With r2SCAN meta-GGA, we obtain for monoclinic Au3 Bi2 Cs3 in P21/m a computed band gap Eg of 1.24 eV.